Simulation summary

Rb3LaY2Te6 (space group C2/m) by r2SCAN+rVV10 => second-order elastic constant C11 57.2 GPa, second-order elastic constant C12 16.3 GPa, second-order elastic constant C13 19.7 GPa, second-order elastic constant C22 57.3 GPa, second-order elastic constant C23 19.8 GPa, second-order elastic constant C33 48.9 GPa
C5H6N2O5 (space group P-1, No. 2) by r2SCAN+rVV10 => second-order elastic constant C44 17.6 GPa, second-order elastic constant C55 20.2 GPa, second-order elastic constant C66 19.2 GPa, second-order elastic constant C14 -8.6 GPa, second-order elastic constant C15 -2.0 GPa, second-order elastic constant C16 -14.3 GPa
RbC2N7O6 (space group P-1) by DFT (r2SCAN) => second-order elastic constant C24 0.8 GPa, second-order elastic constant C25 -1.0 GPa, second-order elastic constant C26 -0.3 GPa, second-order elastic constant C34 -1.4 GPa, second-order elastic constant C35 0.0 GPa, second-order elastic constant C36 -1.5 GPa
TiPdCu4 (space group F-43m, No. 216) by DFT (r2SCAN) => second-order elastic constant C11 270 GPa, second-order elastic constant C12 123 GPa, second-order elastic constant C44 68.9 GPa
La6Co13In (space group I4/mcm, No. 140) by DFT (r2SCAN) => second-order elastic constant C11 119 GPa, second-order elastic constant C12 78.2 GPa, second-order elastic constant C13 49.6 GPa, second-order elastic constant C33 91.8 GPa, second-order elastic constant C44 18.6 GPa, second-order elastic constant C66 34.0 GPa
Nb6Mo2Ga (space group P-3m1, No. 164) by DFT (r2SCAN) => second-order elastic constant C11 283 GPa, second-order elastic constant C12 165 GPa, second-order elastic constant C13 141 GPa, second-order elastic constant C33 283 GPa, second-order elastic constant C44 60.9 GPa, second-order elastic constant C14 -3.2 GPa
C12H10Cu3N36O2 (space group P-1) by r2SCAN+rVV10 => second-order elastic constant C45 -2.5 GPa, second-order elastic constant C46 5.1 GPa, second-order elastic constant C56 -0.4 GPa
AlTi2O5 (space group Cmcm, No. 63) by r2SCAN+U => second-order elastic constant C44 79.8 GPa, second-order elastic constant C55 107 GPa, second-order elastic constant C66 48.7 GPa